Simulation summary

Within PBEsol, Ge substituting for Cu at the (112)[1-10] symmetric tilt grain boundary in θ-CuAl2 (one solute atom per 0.83 nm²) (remark: not checked against measurements) is found to have a lowest segregation energy, referenced to a substitutional site in bulk CuAl$_2$ (negative values favour segregation) of -0.02 eV. Within RPBE, P substituting for Cu at the coincidence interface of Al-terminated θ-CuAl2(001) with N-terminated WC-type TaN(0001) (one solute atom per 1.08 nm², matched at 3:15 surface cells, rotated by 15°, TaN strained by 0.1% and -3.7%) (remark: not checked against measurements; an idealized interface, with no sites tried inside the TaN) is found to have a lowest segregation energy, referenced to a substitutional site in bulk CuAl$_2$ (negative values favour segregation) of -0.84 eV.